Computed values

When the gas-phase protolysis MoHCp(CO)3 + HCl → MoHCl(CO)3 + CpH is calculated with transition-state theory with Eckart tunneling on r²SCAN-D4//ωB97X-D3(BJ) (remark: the same calculation in ωB97M-V missed its lab check on rates), the log10 k at 100 °C (high-pressure limit, k in cm³ molecule⁻¹ s⁻¹) is -31.1, the log10 k at 200 °C (high-pressure limit, k in cm³ molecule⁻¹ s⁻¹) is -27.2, the log10 k at 300 °C (high-pressure limit, k in cm³ molecule⁻¹ s⁻¹) is -24.7 and the log10 k at 400 °C (high-pressure limit, k in cm³ molecule⁻¹ s⁻¹) is -22.9. We ran transition-state theory with Eckart tunneling on CCSD(T)//ωB97X-D3(BJ) on the bimolecular gas-phase exchange SiH₂(OCH₃)₂ + BH₃ → SiH₃OCH₃ + BH₂OCH₃ (remark: not checked against measurements; overstated, as the saddle lies below the reactants) and found that its log10 k at 100 °C (high-pressure limit, k in cm³ molecule⁻¹ s⁻¹) is -13.9, its log10 k at 200 °C (high-pressure limit, k in cm³ molecule⁻¹ s⁻¹) is -13.9, its log10 k at 300 °C (high-pressure limit, k in cm³ molecule⁻¹ s⁻¹) is -13.8 and its log10 k at 400 °C (high-pressure limit, k in cm³ molecule⁻¹ s⁻¹) is -13.8. When the bimolecular gas-phase exchange Sn(C₂H₅)(CH₃)₃ + Zn(C₂H₅)₂ → Sn(C₂H₅)₂(CH₃)₂ + Zn(C₂H₅)(CH₃) is calculated with transition-state theory with Eckart tunneling on ωB97M-V//ωB97X-D3(BJ) (remark: not checked against measurements), the log10 k at 100 °C (high-pressure limit, k in cm³ molecule⁻¹ s⁻¹) is -35.2, the log10 k at 200 °C (high-pressure limit, k in cm³ molecule⁻¹ s⁻¹) is -31.2, the log10 k at 300 °C (high-pressure limit, k in cm³ molecule⁻¹ s⁻¹) is -28.6 and the log10 k at 400 °C (high-pressure limit, k in cm³ molecule⁻¹ s⁻¹) is -26.7. When the gas-phase conversion of W(CH₃O)Cl₄ to W(CH₃O)₂Cl₃ via protonolysis by CH₃OH with release of HCl is calculated with transition-state theory with Eckart tunneling on ωB97M-V//ωB97X-D3(BJ) (remark: this method missed its lab check on rates; overstated, as the saddle lies below the reactants; strong spin-orbit coupling is left out), the log10 k at 100 °C (high-pressure limit, k in cm³ molecule⁻¹ s⁻¹) is -12.5, the log10 k at 200 °C (high-pressure limit, k in cm³ molecule⁻¹ s⁻¹) is -13.0, the log10 k at 300 °C (high-pressure limit, k in cm³ molecule⁻¹ s⁻¹) is -13.3 and the log10 k at 400 °C (high-pressure limit, k in cm³ molecule⁻¹ s⁻¹) is -13.4. When the gas-phase abstraction ScCp2Cl + SiCl3 → ScCp2 + SiCl4 is calculated with transition-state theory with Eckart tunneling on r²SCAN-D4//ωB97X-D3(BJ) (remark: not checked against measurements; in ωB97M-V at 300 °C it's limited by the products' separation, so only an upper bound; overstated, as the saddle lies below the reactants), the log10 k at 100 °C (high-pressure limit, k in cm³ molecule⁻¹ s⁻¹) is -16.9, the log10 k at 200 °C (high-pressure limit, k in cm³ molecule⁻¹ s⁻¹) is -15.6, the log10 k at 300 °C (high-pressure limit, k in cm³ molecule⁻¹ s⁻¹) is -14.7 and the log10 k at 400 °C (high-pressure limit, k in cm³ molecule⁻¹ s⁻¹) is -14.2. When the gas-phase conversion of B(CH₃)₃ to B(CH₃)₂(OCH₂CH₃) via protonolysis by CH₃CH₂OH with release of CH₄ is calculated with transition-state theory with Eckart tunneling on ωB97M-V//ωB97X-D3(BJ) (remark: this method missed its lab check on rates), the log10 k at 100 °C (high-pressure limit, k in cm³ molecule⁻¹ s⁻¹) is -26.1, the log10 k at 200 °C (high-pressure limit, k in cm³ molecule⁻¹ s⁻¹) is -23.8, the log10 k at 300 °C (high-pressure limit, k in cm³ molecule⁻¹ s⁻¹) is -22.3 and the log10 k at 400 °C (high-pressure limit, k in cm³ molecule⁻¹ s⁻¹) is -21.1. When the protolytic cleavage of a ligand from RuCl₄ by CH₃CH(CH₃)OH yielding Ru(CH₃CH(CH₃)O)Cl₃ and HCl in the gas phase is calculated with transition-state theory with Eckart tunneling on CCSD(T)//ωB97X-D3(BJ) (remark: the same calculation in ωB97M-V missed its lab check on rates; a ground state's spin is unsure; its basis overbinds saddles with such heavy atoms, so the barrier is probably too low), the log10 k at 100 °C (high-pressure limit, k in cm³ molecule⁻¹ s⁻¹) is -14.8, the log10 k at 200 °C (high-pressure limit, k in cm³ molecule⁻¹ s⁻¹) is -14.9, the log10 k at 300 °C (high-pressure limit, k in cm³ molecule⁻¹ s⁻¹) is -14.8 and the log10 k at 400 °C (high-pressure limit, k in cm³ molecule⁻¹ s⁻¹) is -14.8. When the formation of Ni(C₂H₅)Cl₂I from NiCl₂ and CH₃CH₂I by gas-phase oxidative addition is calculated with transition-state theory with Eckart tunneling on PBE0-D3(BJ)//ωB97X-D3(BJ) (remark: the same calculation in ωB97M-V missed its lab check on rates; may be far slower at low pressure; backside and radical paths weren't searched), the log10 k at 100 °C (high-pressure limit, k in cm³ molecule⁻¹ s⁻¹) is -26.1, the log10 k at 200 °C (high-pressure limit, k in cm³ molecule⁻¹ s⁻¹) is -23.4, the log10 k at 300 °C (high-pressure limit, k in cm³ molecule⁻¹ s⁻¹) is -21.7 and the log10 k at 400 °C (high-pressure limit, k in cm³ molecule⁻¹ s⁻¹) is -20.4. When the gas-phase protolysis MoOCl2F2 + HF → MoOClF3 + HCl is calculated with transition-state theory with Eckart tunneling on PBE0-D3(BJ)//ωB97X-D3(BJ) (remark: the same calculation in ωB97M-V missed its lab check on rates), the log10 k at 100 °C (high-pressure limit, k in cm³ molecule⁻¹ s⁻¹) is -17.3, the log10 k at 200 °C (high-pressure limit, k in cm³ molecule⁻¹ s⁻¹) is -16.4, the log10 k at 300 °C (high-pressure limit, k in cm³ molecule⁻¹ s⁻¹) is -15.9 and the log10 k at 400 °C (high-pressure limit, k in cm³ molecule⁻¹ s⁻¹) is -15.4. When the bimolecular gas-phase exchange SiBr₄ + SiH(CH₃)₃ → SiHBr₃ + SiBr(CH₃)₃ is calculated with transition-state theory with Eckart tunneling on PBE0-D3(BJ)//ωB97X-D3(BJ) (remark: not checked against measurements), the log10 k at 100 °C (high-pressure limit, k in cm³ molecule⁻¹ s⁻¹) is -35.0, the log10 k at 200 °C (high-pressure limit, k in cm³ molecule⁻¹ s⁻¹) is -30.7, the log10 k at 300 °C (high-pressure limit, k in cm³ molecule⁻¹ s⁻¹) is -27.8 and the log10 k at 400 °C (high-pressure limit, k in cm³ molecule⁻¹ s⁻¹) is -25.8. We ran transition-state theory with Eckart tunneling on r²SCAN-D4//ωB97X-D3(BJ) on the gas-phase protolysis Co(acac)2 + HI → Co(acac)I + Hacac (Hacac: acetylacetone (enol), acac: acetylacetonate) (remark: the same calculation in ωB97M-V missed its lab check on rates; overstated, as the saddle lies below the reactants) and found that its log10 k at 100 °C (high-pressure limit, k in cm³ molecule⁻¹ s⁻¹) is -11.8, its log10 k at 200 °C (high-pressure limit, k in cm³ molecule⁻¹ s⁻¹) is -12.1, its log10 k at 300 °C (high-pressure limit, k in cm³ molecule⁻¹ s⁻¹) is -12.3 and its log10 k at 400 °C (high-pressure limit, k in cm³ molecule⁻¹ s⁻¹) is -12.4. We ran transition-state theory with Eckart tunneling on r²SCAN-D4//ωB97X-D3(BJ) on the gas-phase protolysis W(CH3)6 + HI → W(CH3)5I + CH4 (remark: the same calculation in ωB97M-V missed its lab check on rates) and found that its log10 k at 100 °C (high-pressure limit, k in cm³ molecule⁻¹ s⁻¹) is -19.8, its log10 k at 200 °C (high-pressure limit, k in cm³ molecule⁻¹ s⁻¹) is -18.7, its log10 k at 300 °C (high-pressure limit, k in cm³ molecule⁻¹ s⁻¹) is -17.9 and its log10 k at 400 °C (high-pressure limit, k in cm³ molecule⁻¹ s⁻¹) is -17.3. When the gas-phase oxidative addition Ir(CH2CHCH2)(CO)3 + CH3OH → IrH(CH2CHCH2)(CH3O)(CO)3 is calculated with transition-state theory with Eckart tunneling on r²SCAN-D4//ωB97X-D3(BJ) (remark: the same calculation in ωB97M-V missed its lab check on rates; may be far slower at low pressure), the log10 k at 100 °C (high-pressure limit, k in cm³ molecule⁻¹ s⁻¹) is -37.7, the log10 k at 200 °C (high-pressure limit, k in cm³ molecule⁻¹ s⁻¹) is -32.8, the log10 k at 300 °C (high-pressure limit, k in cm³ molecule⁻¹ s⁻¹) is -29.6 and the log10 k at 400 °C (high-pressure limit, k in cm³ molecule⁻¹ s⁻¹) is -27.2. When the gas-phase conversion of SiCl₂(OH)₂ to SiCl(OH)₃ via protonolysis by H₂O with release of HCl is calculated with transition-state theory with Eckart tunneling on r²SCAN-D4//ωB97X-D3(BJ) (remark: the same calculation in ωB97M-V missed its lab check on rates; part of the path wasn't followed, so the barrier may be higher), the log10 k at 100 °C (high-pressure limit, k in cm³ molecule⁻¹ s⁻¹) is -21.3, the log10 k at 200 °C (high-pressure limit, k in cm³ molecule⁻¹ s⁻¹) is -19.8, the log10 k at 300 °C (high-pressure limit, k in cm³ molecule⁻¹ s⁻¹) is -18.9 and the log10 k at 400 °C (high-pressure limit, k in cm³ molecule⁻¹ s⁻¹) is -18.2. When the protolytic cleavage of a ligand from Al(CH₃)₂Cl by (CH₃)₃CNH₂ yielding Al((CH₃)₃CNH)(CH₃)Cl and CH₄ in the gas phase is calculated with transition-state theory with Eckart tunneling on PBE0-D3(BJ)//ωB97X-D3(BJ) (remark: the same calculation in ωB97M-V missed its lab check on rates), the log10 k at 100 °C (high-pressure limit, k in cm³ molecule⁻¹ s⁻¹) is -16.1, the log10 k at 200 °C (high-pressure limit, k in cm³ molecule⁻¹ s⁻¹) is -16.0, the log10 k at 300 °C (high-pressure limit, k in cm³ molecule⁻¹ s⁻¹) is -15.9 and the log10 k at 400 °C (high-pressure limit, k in cm³ molecule⁻¹ s⁻¹) is -15.8. We ran transition-state theory with Eckart tunneling on PW6B95-D3(BJ)//ωB97X-D3(BJ) on the formation of RhHClF(CO) from RhCl(CO) and HF by gas-phase oxidative addition (remark: the same calculation in ωB97M-V missed its lab check on rates; needs a change of spin, so may be far slower; another path, which needs no crossing of spins, may set the rate; may be far slower at low pressure) and found that its log10 k_HPL (singlet pathway, T = 100 °C, k in cm³/molecule/s) is -19.8, its log10 k_HPL (singlet pathway, T = 200 °C, k in cm³/molecule/s) is -18.2, its log10 k_HPL (singlet pathway, T = 300 °C, k in cm³/molecule/s) is -17.2 and its log10 k_HPL (singlet pathway, T = 400 °C, k in cm³/molecule/s) is -16.4.